Relaxed structures from a DFT study of interstitial F at the Lomer edge dislocation in Ge (Fd-3m)

They can include metastable forms and reference structures, such as a clean host or a free molecule. Learned potentials proposed many of the starting structures, and made any amorphous part.

The defect in the dipole's cell (FGe560, charge -1), relaxed in r2SCAN:
561
Lattice="19.962 -20.1924 -2.0262 19.9653 20.1924 1.9898 0 0 16.0607" pbc="T T T"
Ge 20.059 -18.034 -0.017
Ge 22.162 -16.588 -0.02
Ge 18.18 -16.548 -0.016
Ge 20.497 -12.271 -0.017
Ge 24.51 -12.274 -0.022
Ge 16.587 -12.217 -0.015
Ge 12.659 -12.091 -0.011
Ge 26.579 -10.852 -0.024
Ge 10.645 -10.767 -0.01
Ge 14.664 -10.768 -0.013
Ge 18.562 -10.798 -0.016
Ge 22.508 -10.824 -0.02
Ge 8.653 -6.774 -0.008
Ge 12.649 -6.772 -0.012
Ge 16.526 -6.609 -0.013
Ge 20.403 -6.497 -0.018
Ge 24.432 -6.467 -0.021
Ge 32.72 -6.358 -0.01
Ge 28.569 -6.321 -0.036
Ge 10.65 -5.475 -0.01
Ge 6.79 -5.265 -0.008
Ge 14.514 -5.264 -0.012
Ge 18.364 -5.058 -0.015
Ge 22.343 -5.035 -0.018
Ge 26.399 -4.964 -0.003
Ge 34.855 -4.964 -0.025
Ge 30.675 -4.851 0.04
Ge 9.404 -1.31 -0.009
Ge 11.896 -1.309 -0.011
Ge 5.643 -0.821 -0.004
Ge 15.652 -0.82 -0.014
Ge 1.617 -0.745 -0.001
Ge 19.665 -0.746 -0.016
Ge 23.669 -0.683 -0.004
Ge 37.515 -0.691 -0.032
Ge 33.416 -0.554 -0.01
Ge 27.678 -0.437 0.08
Ge 19.692 -19.442 1.99
Ge 22.343 -15.156 1.988
Ge 18.364 -15.131 1.991
Ge 20.402 -13.697 1.989
Ge 24.434 -13.738 1.985
Ge 16.518 -13.59 1.992
Ge 10.649 -9.429 1.998
Ge 14.666 -9.427 1.994
Ge 18.564 -9.402 1.992
Ge 22.507 -9.373 1.989
Ge 26.578 -9.348 1.982
Ge 30.613 -9.34 1.98
Ge 8.635 -8.105 2
Ge 12.661 -8.104 1.996
Ge 16.592 -7.981 1.994
Ge 20.495 -7.924 1.991
Ge 24.509 -7.925 1.99
Ge 28.59 -7.825 1.984
Ge 10.651 -4.173 1.998
Ge 6.876 -3.903 2
Ge 14.428 -3.902 1.996
Ge 18.178 -3.641 1.992
Ge 22.148 -3.606 1.989
Ge 26.234 -3.494 1.992
Ge 34.976 -3.497 1.979
Ge 30.621 -3.221 1.979
Ge 8.878 -2.598 1.998
Ge 12.424 -2.599 1.997
Ge 5.197 -2.218 2.003
Ge 16.106 -2.216 1.994
Ge 20.051 -2.148 1.99
Ge 24.049 -2.104 1.994
Ge 37.164 -2.11 1.973
Ge 28.199 -1.966 1.985
Ge 33.003 -1.976 1.984
Ge 8.281 1.971 2.001
Ge 13.016 1.972 1.996
Ge 4.114 2.113 2.007
Ge 17.172 2.117 1.991
Ge 21.175 2.167 1.994
Ge 36.073 2.222 1.978
Ge 25.098 2.267 2.02
Ge 28.827 2.604 1.982
Ge 32.373 2.584 1.973
Ge 10.648 3.241 1.999
Ge 6.309 3.497 2.003
Ge 14.982 3.503 1.994
Ge 19.079 3.615 1.992
Ge 23.036 3.675 1.998
Ge 26.82 3.908 1.985
Ge 34.379 3.892 1.974
Ge 30.607 4.17 1.979
Ge 8.628 7.824 2
Ge 12.671 7.824 1.997
Ge 16.748 7.922 1.994
Ge 20.753 7.933 1.989
Ge 24.663 7.984 1.986
Ge 28.597 8.102 1.982
Ge 10.651 9.333 2
Ge 14.683 9.341 1.998
Ge 18.747 9.378 1.99
Ge 22.69 9.403 1.986
Ge 26.592 9.425 1.984
Ge 24.744 13.584 1.984
Ge 16.851 13.729 1.996
Ge 20.872 13.698 1.989
Ge 22.908 15.135 1.986
Ge 18.935 15.158 1.99
Ge 20.057 -18.034 3.997
Ge 22.16 -16.589 3.994
Ge 18.18 -16.547 3.998
Ge 20.496 -12.271 3.998
Ge 24.51 -12.272 3.992
Ge 16.587 -12.219 4.001
Ge 12.66 -12.091 4.003
Ge 10.647 -10.766 4.005
Ge 14.664 -10.769 4.002
Ge 18.561 -10.799 3.999
Ge 22.507 -10.824 3.996
Ge 26.579 -10.848 3.991
Ge 8.652 -6.773 4.007
Ge 12.648 -6.772 4.003
Ge 16.526 -6.609 4.001
Ge 20.401 -6.497 3.998
Ge 24.432 -6.459 3.994
Ge 28.558 -6.307 3.989
Ge 32.662 -6.308 3.985
Ge 10.649 -5.475 4.005
Ge 6.787 -5.264 4.008
Ge 14.513 -5.265 4.003
Ge 18.364 -5.059 4
Ge 22.343 -5.038 3.997
Ge 26.398 -4.958 3.995
Ge 34.822 -4.959 3.983
Ge 30.607 -4.774 3.983
Ge 9.405 -1.31 4.006
Ge 11.898 -1.309 4.005
Ge 5.641 -0.821 4.011
Ge 15.658 -0.821 4.001
Ge 1.612 -0.746 4.014
Ge 19.679 -0.747 3.998
Ge 23.702 -0.69 4
Ge 37.504 -0.692 3.98
Ge 33.399 -0.553 3.987
Ge 27.805 -0.549 3.992
Ge 7.87 0.556 4.009
Ge 13.43 0.559 4.003
Ge 3.766 0.697 4.014
Ge 17.529 0.704 3.998
Ge 21.552 0.76 3.997
Ge 25.571 0.836 3.997
Ge 35.628 0.825 3.984
Ge 29.352 1.306 3.986
Ge 31.849 1.302 3.985
Ge 10.648 4.776 4.006
Ge 6.444 4.959 4.011
Ge 14.848 4.962 4.001
Ge 18.903 5.044 3.999
Ge 22.87 5.083 4.003
Ge 26.74 5.269 3.992
Ge 34.469 5.257 3.983
Ge 30.609 5.472 3.988
Ge 8.6 6.309 4.008
Ge 12.694 6.313 4.005
Ge 16.817 6.46 4.002
Ge 20.837 6.512 3.999
Ge 24.726 6.612 3.993
Ge 28.61 6.771 3.99
Ge 32.607 6.769 3.986
Ge 14.698 10.833 4.012
Ge 18.756 10.826 3.999
Ge 22.697 10.797 3.994
Ge 26.596 10.766 3.991
Ge 24.671 12.213 3.992
Ge 12.69 12.34 4.025
Ge 16.757 12.27 4.004
Ge 20.767 12.273 3.996
Ge 19.113 16.591 3.999
Ge 23.09 16.552 3.994
Ge 21.214 18.041 3.996
Ge 19.692 -19.442 6.003
Ge 22.343 -15.155 6.002
Ge 18.364 -15.131 6.006
Ge 20.401 -13.697 6.005
Ge 24.434 -13.737 5.999
Ge 16.517 -13.59 6.01
Ge 10.648 -9.429 6.013
Ge 14.666 -9.427 6.009
Ge 18.563 -9.402 6.007
Ge 22.506 -9.372 6.003
Ge 26.577 -9.346 5.998
Ge 30.608 -9.333 5.994
Ge 8.634 -8.104 6.015
Ge 12.661 -8.104 6.011
Ge 16.591 -7.981 6.009
Ge 20.494 -7.925 6.006
Ge 24.509 -7.923 6.001
Ge 28.586 -7.822 5.997
Ge 10.651 -4.173 6.013
Ge 6.875 -3.902 6.015
Ge 14.429 -3.902 6.011
Ge 18.181 -3.642 6.006
Ge 22.156 -3.605 6.002
Ge 26.257 -3.495 6
Ge 34.957 -3.494 5.989
Ge 30.608 -3.238 5.994
Ge 8.878 -2.598 6.013
Ge 12.424 -2.6 6.012
Ge 5.195 -2.218 6.017
Ge 16.108 -2.217 6.009
Ge 20.056 -2.152 6.005
Ge 24.062 -2.106 6.004
Ge 37.154 -2.11 5.985
Ge 28.226 -1.968 5.998
Ge 32.983 -1.972 5.991
Ge 8.281 1.972 6.016
Ge 13.018 1.971 6.01
Ge 4.114 2.113 6.022
Ge 17.175 2.117 6.003
Ge 21.182 2.163 6.003
Ge 25.125 2.233 5.999
Ge 36.073 2.222 5.99
Ge 28.825 2.597 5.996
Ge 32.377 2.591 5.994
Ge 10.649 3.241 6.013
Ge 6.309 3.497 6.017
Ge 14.985 3.502 6.008
Ge 19.085 3.612 6.005
Ge 23.054 3.658 6.001
Ge 26.82 3.902 5.997
Ge 34.383 3.896 5.992
Ge 30.604 4.167 5.994
Ge 8.626 7.824 6.016
Ge 12.668 7.827 6.012
Ge 16.748 7.921 6.011
Ge 20.751 7.937 6.003
Ge 24.665 7.984 6
Ge 28.599 8.103 5.997
Ge 10.647 9.336 6.015
Ge 14.684 9.338 6.017
Ge 18.745 9.379 6.006
Ge 22.692 9.402 6.001
Ge 26.593 9.425 5.999
Ge 24.74 13.585 5.999
Ge 16.83 13.739 6.009
Ge 20.863 13.701 6.003
Ge 22.901 15.135 6.001
Ge 18.921 15.159 6.005
Ge 20.059 -18.034 8.009
Ge 22.161 -16.588 8.008
Ge 18.179 -16.548 8.013
Ge 20.496 -12.271 8.013
Ge 24.51 -12.272 8.008
Ge 16.587 -12.217 8.017
Ge 12.659 -12.091 8.018
Ge 10.645 -10.767 8.02
Ge 14.663 -10.768 8.017
Ge 18.562 -10.798 8.015
Ge 22.507 -10.824 8.01
Ge 26.578 -10.848 8.004
Ge 8.651 -6.773 8.022
Ge 12.648 -6.772 8.018
Ge 16.525 -6.609 8.016
Ge 20.401 -6.497 8.012
Ge 24.431 -6.459 8.006
Ge 28.558 -6.306 8.004
Ge 32.662 -6.309 7.999
Ge 10.649 -5.475 8.021
Ge 6.787 -5.264 8.022
Ge 14.513 -5.265 8.018
Ge 18.364 -5.059 8.015
Ge 22.342 -5.038 8.009
Ge 26.397 -4.958 8.005
Ge 34.822 -4.959 7.994
Ge 30.607 -4.773 8.004
Ge 9.405 -1.31 8.021
Ge 11.897 -1.309 8.02
Ge 5.641 -0.822 8.025
Ge 15.658 -0.821 8.015
Ge 1.612 -0.746 8.028
Ge 19.68 -0.747 8.011
Ge 23.702 -0.69 8.008
Ge 37.504 -0.692 7.991
Ge 33.398 -0.553 7.995
Ge 27.804 -0.548 8.002
Ge 7.869 0.556 8.023
Ge 13.431 0.558 8.018
Ge 3.766 0.697 8.028
Ge 17.529 0.703 8.01
Ge 21.553 0.759 8.009
Ge 25.571 0.836 8.001
Ge 35.628 0.825 7.995
Ge 29.352 1.307 8.005
Ge 31.848 1.302 8.002
Ge 10.646 4.776 8.021
Ge 6.443 4.958 8.025
Ge 14.847 4.96 8.015
Ge 18.904 5.042 8.011
Ge 22.869 5.082 7.998
Ge 26.741 5.269 8.003
Ge 34.469 5.257 8.002
Ge 30.609 5.471 8.002
Ge 8.599 6.309 8.023
Ge 12.693 6.311 8.018
Ge 16.818 6.456 8.015
Ge 20.837 6.511 8.006
Ge 24.726 6.611 8.005
Ge 28.61 6.77 8.004
Ge 32.607 6.768 8
Ge 14.682 10.849 8.017
Ge 18.75 10.83 8.012
Ge 22.695 10.798 8.008
Ge 26.595 10.767 8.006
Ge 24.67 12.214 8.006
Ge 16.748 12.275 8.014
Ge 20.764 12.274 8.009
Ge 12.67 12.369 8.018
Ge 19.106 16.592 8.013
Ge 23.087 16.552 8.009
Ge 21.209 18.039 8.011
Ge 19.697 -19.439 10.017
Ge 22.342 -15.156 10.017
Ge 18.363 -15.132 10.021
Ge 20.401 -13.698 10.019
Ge 24.433 -13.738 10.014
Ge 16.517 -13.59 10.025
Ge 10.648 -9.429 10.028
Ge 14.666 -9.427 10.024
Ge 18.564 -9.401 10.022
Ge 22.506 -9.373 10.018
Ge 26.578 -9.348 10.014
Ge 30.612 -9.339 10.009
Ge 8.634 -8.105 10.029
Ge 12.661 -8.104 10.026
Ge 16.591 -7.981 10.023
Ge 20.495 -7.924 10.02
Ge 24.509 -7.925 10.013
Ge 28.589 -7.825 10.008
Ge 10.651 -4.173 10.028
Ge 6.876 -3.903 10.03
Ge 14.428 -3.902 10.025
Ge 18.177 -3.642 10.021
Ge 22.147 -3.607 10.016
Ge 26.233 -3.493 10.008
Ge 34.975 -3.497 10
Ge 30.62 -3.22 10.009
Ge 8.878 -2.598 10.028
Ge 12.423 -2.599 10.027
Ge 5.197 -2.218 10.033
Ge 16.106 -2.216 10.024
Ge 20.05 -2.148 10.019
Ge 24.048 -2.104 10.015
Ge 37.164 -2.11 9.998
Ge 28.197 -1.965 10.01
Ge 33.003 -1.976 9.997
Ge 8.28 1.971 10.031
Ge 13.015 1.972 10.025
Ge 4.114 2.113 10.036
Ge 17.172 2.116 10.017
Ge 21.175 2.166 10.012
Ge 36.072 2.222 10.002
Ge 25.097 2.267 9.978
Ge 28.827 2.604 10.01
Ge 32.372 2.584 10.015
Ge 10.648 3.242 10.028
Ge 6.308 3.497 10.032
Ge 14.981 3.502 10.023
Ge 19.08 3.613 10.019
Ge 23.035 3.675 10.004
Ge 26.82 3.907 10.01
Ge 34.378 3.892 10.011
Ge 30.606 4.17 10.011
Ge 8.626 7.825 10.03
Ge 12.667 7.826 10.025
Ge 16.747 7.922 10.018
Ge 20.753 7.933 10.014
Ge 24.663 7.984 10.012
Ge 28.597 8.102 10.011
Ge 10.647 9.337 10.026
Ge 14.682 9.34 10.017
Ge 18.746 9.377 10.016
Ge 22.69 9.402 10.014
Ge 26.591 9.425 10.013
Ge 24.74 13.585 10.014
Ge 16.83 13.739 10.021
Ge 20.863 13.701 10.017
Ge 22.901 15.135 10.016
Ge 18.921 15.158 10.019
Ge 30.671 -4.85 11.947
Ge 27.676 -0.438 11.916
Ge 20.057 -18.034 12.027
Ge 22.161 -16.589 12.024
Ge 18.179 -16.547 12.029
Ge 20.496 -12.272 12.028
Ge 24.51 -12.274 12.023
Ge 16.588 -12.217 12.031
Ge 12.659 -12.09 12.034
Ge 26.579 -10.852 12.019
Ge 10.645 -10.766 12.035
Ge 14.664 -10.768 12.032
Ge 18.562 -10.797 12.03
Ge 22.507 -10.824 12.025
Ge 8.653 -6.774 12.037
Ge 12.649 -6.772 12.033
Ge 16.526 -6.609 12.031
Ge 20.402 -6.497 12.028
Ge 24.431 -6.467 12.021
Ge 32.717 -6.355 11.995
Ge 28.566 -6.322 12.029
Ge 10.65 -5.475 12.036
Ge 6.789 -5.265 12.037
Ge 14.513 -5.264 12.033
Ge 18.364 -5.058 12.03
Ge 22.343 -5.036 12.025
Ge 26.397 -4.963 12.002
Ge 34.853 -4.965 12.003
Ge 9.404 -1.311 12.036
Ge 11.896 -1.31 12.035
Ge 5.644 -0.821 12.04
Ge 15.651 -0.82 12.03
Ge 1.616 -0.745 12.042
Ge 19.663 -0.747 12.025
Ge 23.668 -0.683 12.012
Ge 37.515 -0.69 12.003
Ge 33.415 -0.553 11.992
Ge 7.871 0.556 12.038
Ge 13.426 0.559 12.033
Ge 3.768 0.697 12.044
Ge 17.52 0.706 12.026
Ge 21.53 0.766 12.024
Ge 35.637 0.828 12.01
Ge 25.485 0.9 11.99
Ge 29.338 1.318 12.027
Ge 31.841 1.286 12.022
Ge 10.647 4.776 12.035
Ge 6.443 4.958 12.04
Ge 14.847 4.962 12.029
Ge 18.901 5.044 12.025
Ge 22.869 5.08 12.018
Ge 26.735 5.271 12.017
Ge 34.468 5.258 12.017
Ge 30.607 5.474 12.017
Ge 8.6 6.309 12.037
Ge 12.694 6.313 12.032
Ge 16.816 6.461 12.028
Ge 20.837 6.511 12.022
Ge 24.722 6.614 12.02
Ge 28.606 6.77 12.019
Ge 32.606 6.77 12.016
Ge 14.696 10.835 12.024
Ge 18.756 10.825 12.025
Ge 22.697 10.796 12.022
Ge 26.595 10.765 12.02
Ge 24.671 12.213 12.021
Ge 12.689 12.341 12.012
Ge 16.757 12.27 12.024
Ge 20.767 12.273 12.023
Ge 19.113 16.591 12.027
Ge 23.09 16.552 12.024
Ge 21.213 18.04 12.025
Ge 19.697 -19.44 14.036
Ge 22.343 -15.156 14.033
Ge 18.363 -15.132 14.038
Ge 20.401 -13.698 14.035
Ge 24.434 -13.738 14.03
Ge 16.517 -13.59 14.038
Ge 10.648 -9.429 14.043
Ge 14.666 -9.427 14.04
Ge 18.564 -9.401 14.037
Ge 22.507 -9.372 14.034
Ge 26.578 -9.354 14.028
Ge 30.619 -9.344 14.025
Ge 8.635 -8.105 14.045
Ge 12.661 -8.104 14.041
Ge 16.592 -7.981 14.039
Ge 20.496 -7.924 14.036
Ge 24.512 -7.926 14.031
Ge 28.594 -7.84 14.027
Ge 10.65 -4.173 14.043
Ge 6.878 -3.903 14.045
Ge 14.425 -3.902 14.041
Ge 18.166 -3.643 14.037
Ge 22.114 -3.609 14.033
Ge 26.121 -3.552 14.031
Ge 31.106 -3.54 14.023
Ge 35.068 -3.523 14.02
Ge 8.879 -2.598 14.044
Ge 12.422 -2.599 14.043
F 29.582 -2.29 14.028
Ge 5.202 -2.218 14.048
Ge 16.099 -2.215 14.039
Ge 20.031 -2.146 14.035
Ge 23.99 -2.081 14.035
Ge 37.213 -2.106 14.016
Ge 33.158 -1.974 14.02
Ge 27.665 -1.672 14.029
Ge 8.281 1.972 14.047
Ge 13.015 1.973 14.041
Ge 17.169 2.118 14.034
Ge 21.171 2.168 14.033
Ge 36.072 2.222 14.02
Ge 25.096 2.259 14.029
Ge 28.814 2.615 14.026
Ge 32.368 2.585 14.024
Ge 10.648 3.243 14.043
Ge 6.309 3.497 14.048
Ge 14.981 3.504 14.038
Ge 19.077 3.617 14.035
Ge 23.033 3.674 14.031
Ge 26.807 3.912 14.028
Ge 34.377 3.891 14.023
Ge 30.602 4.172 14.025
Ge 8.628 7.823 14.045
Ge 12.671 7.824 14.04
Ge 16.748 7.922 14.036
Ge 20.754 7.932 14.032
Ge 24.662 7.983 14.029
Ge 28.596 8.103 14.027
Ge 10.651 9.333 14.041
Ge 14.684 9.341 14.037
Ge 18.747 9.377 14.033
Ge 22.69 9.403 14.03
Ge 26.591 9.425 14.028
Ge 24.743 13.584 14.028
Ge 16.85 13.729 14.033
Ge 20.871 13.698 14.032
Ge 22.907 15.135 14.031
Ge 18.934 15.158 14.034
Ge 4.114 2.113 14.052
Ge 13.427 0.559 16.049
Ge 17.521 0.706 16.043
Ge 21.531 0.768 16.044
Ge 35.638 0.828 16.029
Ge 29.339 1.318 16.025
Ge 31.842 1.286 16.026
Ge 14.848 4.961 16.046
Ge 18.902 5.045 16.044
Ge 22.87 5.08 16.043
Ge 26.735 5.271 16.038
Ge 34.468 5.258 16.029
Ge 30.607 5.474 16.033
Ge 12.694 6.312 16.049
Ge 16.816 6.461 16.046
Ge 20.837 6.511 16.042
Ge 24.722 6.614 16.038
Ge 28.607 6.771 16.035
Ge 32.606 6.77 16.031
Ge 14.697 10.836 16.048
Ge 18.757 10.825 16.042
Ge 22.697 10.796 16.038
Ge 26.596 10.766 16.036
Ge 24.671 12.213 16.037
Ge 12.689 12.349 16.049
Ge 16.758 12.271 16.044
Ge 20.768 12.274 16.04
Ge 19.144 16.586 16.043
Ge 23.101 16.551 16.04
Ge 21.23 18.039 16.041
Ge 7.871 0.556 16.054
Ge 3.768 0.697 16.06
Ge 25.488 0.899 16.069
Ge 10.648 4.776 16.052
Ge 6.443 4.958 16.056
Ge 8.6 6.309 16.054
